{"formula": "WTeO₆", "sg": "No. 191", "xc": "DFT (PBEsol)", "ΔE vs. Cmmm order [meV atom⁻¹]": 12.15}
{"formula": "MnSn2TaO8", "sg": "Immm", "xc": "DFT (PBEsol)", "ΔE vs. Cmmm order [meV atom⁻¹]": 11.70, "Poisson's ratio (Voigt–Reuss–Hill average)": 0.346, "longitudinal acoustic velocity (polycrystalline average) [km/s]": 6.183, "polycrystalline shear wave velocity [km/s]": 3.003, "Debye temperature Θ_D from the average sound velocity [K]": 443.5}
{"formula": "Sc₄Bi₃Se", "sg": "No. 221", "case": "Immm order with 50% unlike pairs", "xc": "MS-B86bl", "remark": "doubtful: it includes the strain energy of another functional's geometry", "ΔE vs. Cmmm order [meV atom⁻¹]": 12.58}
{"formula": "ordered Zr₀.₇₅Ti₀.₂₅Se₂", "sg": "No. 71", "xc": "GFN1-xTB (tight binding)", "ΔE vs. Cmmm order [meV atom⁻¹]": -1.208}
{"formula": "ordered Ba₀.₂₅Ca₀.₇₅S", "sg": "No. 65", "case": "P-1 order", "xc": "PET-OMat-S (machine-learned potential)", "ΔE vs. Cmmm order [meV atom⁻¹]": 0.031}
{"formula": "Y₄BSeS₂", "sg": "No. 10", "xc": "HISS", "remark": "doubtful: it includes the strain energy of another functional's geometry", "ΔE vs. Cmmm order [meV atom⁻¹]": 46.64}
{"formula": "HfTi₂Zn₂Al₂", "sg": "No. 12", "xc": "HSE06 hybrid DFT", "remark": "doubtful: it includes the strain energy of another functional's geometry", "ΔE vs. Cmmm order [meV atom⁻¹]": -4.049}
{"formula": "Na2PbI4", "sg": "Imma", "case": "Imma order with 46% unlike pairs", "xc": "PET-OMat-S (machine-learned potential)", "ΔE vs. Cmmm order [meV atom⁻¹]": 39.46}
{"formula": "Sc₄CSeS₂", "sg": "No. 74", "case": "Imma order with 46% unlike pairs", "xc": "HSE06 hybrid DFT", "remark": "doubtful: it includes the strain energy of another functional's geometry", "ΔE vs. Cmmm order [meV atom⁻¹]": 64.35}
{"formula": "TaMo₆Cr", "sg": "No. 12", "case": "C2/m order", "xc": "HSE12s", "remark": "doubtful: it includes the strain energy of another functional's geometry", "ΔE vs. Cmmm order [meV atom⁻¹]": -20.48}
{"formula": "CaSnBi2O8", "sg": "Imm2", "xc": "r2SCAN meta-GGA", "ΔE vs. Cmmm order [meV atom⁻¹]": 43.06}